1. tBuOH adsorbed on bare W(110), adsorbed without dissociation, 0.88/nm²: vdW-DF2 shortest bond length between an O atom of the adsorbate and an W atom of the surface 2.34 angstrom